First-principles data

We ran r2SCAN+U on tetragonal K2Na4Co2O5 in P42/mnm and found that its effective mass of electrons is 0.68 m_0.
When orthorhombic Cu2AgGa2 in Cmmm is calculated with r2SCAN, the formation energy is 0.00 eV/atom.
When tetragonal Pd5SnSi in P4/mmm is calculated with r2SCAN, the Pd 4d PDOS at EF (states/eV/Pd atom) is 0.088, the Sn 5s PDOS at EF (states/eV/Sn atom) is 0.045, the Sn 5p PDOS at EF (states/eV/Sn atom) is 0.25 and the Si 3p PDOS at EF (states/eV/Si atom) is 0.18.
When Y2Bi2O7 in P21 is calculated with r2SCAN, the ⟨q_Bader⟩(Y) is 2.26 e, the ⟨q_Bader⟩(Bi) is 2.25 e and the ⟨q_Bader⟩(O) is -1.29 e.